{"compound": "ordered Ge0.5Sn0.5S1.5Se0.5", "space_group": "P3m1", "system": "biaxial ε_∥ = -3%, (0001) plane", "method": "r²SCAN+rVV10", "mean atomic volume [Å³ per atom]": 21.3}